First-principles data

Within HSE06 hybrid DFT, the (010) surface plane of Ba3MoO6 (C2/m) (6.0 Å film) is found to have an IP of 5.07 eV.

A 2D slab of MnRhCl6 (C2) (1 layer) was studied in DFT-LDA, where its IP equals 6.36 eV.

Within HSE06 hybrid DFT, the (11-20) surface plane of ordered GaP0.5As0.5 (R-3m) (9.8 Å film) is found to have an IP of 5.31 eV.

The (100) surface of KAg2VO4 (I-42m) (11.6 Å film) was studied in r2SCAN meta-GGA, where its IP equals 5.45 eV.

The (100) surface plane of MgAg2GeSe4 (I-4) (5.9 Å film) was studied in DFT-LDA, where its IP equals 5.82 eV.

Within r2SCAN meta-GGA, the (010) surface plane of RaAg2SnS4 (I222) (7.2 Å film) is found to have an IP of 5.87 eV.

A 2D slab of SbGaTe3 (P21/m) (2 layers) was studied in HSEsol, where its IP equals 5.05 eV.

A 2D slab of ordered Sn0.5Ge0.5Se2 (C2/c) (2 layers) was studied in HSE06+D3, where its IP equals 6.33 eV.

The (11-20) surface plane of BeZnTe2 (P3m1) (6.2 Å film) was studied in HLE17, where its IP equals 6.80 eV.

Within mBEEF, the (11-20) surface plane of CdAlSbSe (R3m) (6.5 Å film) is found to have an IP of 5.63 eV.

Within r2SCAN meta-GGA, the (10-11) surface plane of lead hafnate (R-3) (13.9 Å film) is found to have an IP of 5.50 eV.

The (010) surface plane of MgCd2Hg2Te5 (Imm2) (9.2 Å film) was studied in HISS, where its IP equals 5.90 eV.